Formula  Space group  System  Theory  Remark  Formation energy [eV]
La3Y3ScSe8  R-3m  neutral yttrium on the lanthanum site, 30-atom cell, μ_i = μ_i(pure element)  r2SCAN meta-GGA  -  0.5
NiIn2GeO6  R3  neutral Ge-on-Ni antisite, 40-atom cell, from the pure elements  HSE06 hybrid DFT  -  2.6
Hf3Pt2NiAl3  P31m  neutral nickel on the platinum site, 27-atom cell, μ_i = μ_i(pure element)  MACE-MPA-0 (machine-learned potential)  -  1.3
Y2Sc4Ge3O2  I4/mmm  neutral Ge vacancy (8-fold site), 33-atom cell, from the pure elements  DFT-LDA  doubtful: it includes the strain energy of another functional's geometry  3.9
Pb3SnSSe3  P1  neutral selenium on the tin site, 32-atom cell, μ_i = μ_i(pure element)  r2SCAN meta-GGA  -  1.8
MgAg2TiSe4  I-4  neutral silver on the titanium site, 32-atom cell, μ_i = μ_i(pure element)  MACE-MPA-0+D3(BJ) (machine-learned potential)  -  4.0
Ca3HfPd4  P4/mmm  neutral palladium monovacancy (8-fold site), 32-atom cell, μ_i = μ_i(pure element)  PET-OMat-S (machine-learned potential)  -  1.2
Sc8Si3Te4Se  R-3m  neutral scandium monovacancy (next to 3 Si and 3 Te), 32-atom cell, μ_i = μ_i(pure element)  r2SCAN meta-GGA  -  3.8
Y8Ge3PS4  R-3m  neutral yttrium interstitial, 32-atom cell, μ_i = μ_i(pure element)  PET-OMat-S (machine-learned potential)  -  4.0
InGa2B2Sb5  Cm  neutral antimony on the boron site (site 2 of 2), 30-atom cell, μ_i = μ_i(pure element)  N12  doubtful: it includes the strain energy of another functional's geometry  -0.6
Ga7N2P3As2  P1  neutral N interstitial, 28-atom cell, from the pure elements  DFT (PBEsol)  -  1.8
SrZnGa  Imm2  neutral gallium monovacancy, 24-atom cell, μ_i = μ_i(pure element)  MACE-MPA-0 (machine-learned potential)  -  1.4
Ge7Si5  Pm  neutral germanium monovacancy (site 6 of 7), 24-atom simulation cell, Si-rich chemical potentials  DFT (PBEsol)  -  3.3
ordered TaAs0.4P0.6  P-6m2  neutral phosphorus on the arsenic site, 30-atom cell, μ_i = μ_i(pure element)  r2SCAN+SOC  doubtful: it includes the strain energy of another functional's geometry  -0.7
TaRu3  C2/m  neutral tantalum monovacancy, 32-atom simulation cell, Ta-rich chemical potentials  r2SCAN meta-GGA  -  4.4
MgSc4Cu5  P4/mmm  neutral Sc vacancy (site 1 of 2), 40-atom cell, from the pure elements  DFT (PBEsol)  doubtful  2.4
Ti4ZnN2  Cmcm  neutral titanium on the zinc site, 42-atom cell, μ_i = μ_i(pure element)  DFT (PBEsol)  -  2.0
HfWTi3C5  R3m  neutral titanium on the tungsten site, 40-atom cell, μ_i = μ_i(pure element)  r2SCAN meta-GGA  -  -2.3
IrNiSe4  C2/m  neutral Se vacancy (next to 2 Ir and 1 Ni), 36-atom cell, from the pure elements  rev-vdW-DF2  doubtful: it includes the strain energy of another functional's geometry  1.9
Hf2V3Rh  R-3m  neutral vanadium on the hafnium site, 24-atom cell, μ_i = μ_i(pure element)  MS0  doubtful: it includes the strain energy of another functional's geometry  1.1
TaMoRh3Co3  P-6m2  neutral molybdenum on the cobalt site, 24-atom cell, μ_i = μ_i(pure element)  r2SCAN meta-GGA  -  0.6
CaTl3  Pm-3m  neutral thallium monovacancy, 32-atom simulation cell, Ca-rich chemical potentials  HSE06 hybrid DFT  doubtful: it includes the strain energy of another functional's geometry  0.3
Pb7SeTe6  P-1  neutral Se-on-Te antisite (site 2 of 3), 28-atom cell, from the pure elements  WC  -  -0.3
V2Al3  C2/m  neutral aluminum monovacancy (14-fold site), 30-atom simulation cell, V-rich chemical potentials  PET-OMat-S (machine-learned potential)  -  2.0
TiRuNiAl  F-43m  neutral aluminum on the nickel site, 32-atom cell, μ_i = μ_i(pure element)  DFT (PBEsol)  -  0.7
BaN3Cl  P21/m  neutral argon interstitial, 30-atom cell, μ_i = μ_i(pure element)  DFT (PBEsol)  -  2.0
LiBaOH  P4/nmm  neutral oxygen monovacancy, 32-atom cell, μ_i = μ_i(pure element)  N12  doubtful: it includes the strain energy of another functional's geometry  6.2
Cr3GaC2  P63/mmc  neutral gallium on the chromium site (6-fold site), 48-atom cell, μ_i = μ_i(pure element)  r2SCAN+rVV10  -  2.6
In6ReO12  R-3  neutral oxygen monovacancy (4-fold site), 38-atom cell, μ_i = μ_i(pure element)  DFT (PBEsol)  -  3.2
BiNbO4  I41/a  neutral Nb vacancy, 24-atom cell, from the pure elements  r2SCAN+D3(BJ)  -  14.4
Cd5Zn2STe6  P1  neutral cadmium monovacancy (site 4 of 5), 28-atom cell, μ_i = μ_i(pure element)  SG4  doubtful: it includes the strain energy of another functional's geometry  2.5
nickel monoaluminide  P-3m1  neutral aluminum on the nickel site (next to 3 Al and 9 Ni), 54-atom simulation cell, Al-rich chemical potentials  DFT (PBEsol)  -  -1.2